With RPBE energies in a Boltzmann average over cells with 0 to 3 CO, we obtain for the Pt-terminated Pt/Ni bilayer supported on Rh(111) at T = 150 °C a surface coverage of adsorbed CO of 0.00 ML.
Calculations on interstitial O (O_{i}) in Ba5Nb2O10 (C2) with r²SCAN yield a binding energy of an extra oxygen atom to the host lattice of 0.75 eV, a V(host + one O atom) − V(host) of 6.1 Å³ and a change in total magnetic moment of the cell on adding one O atom of 0.00 μB.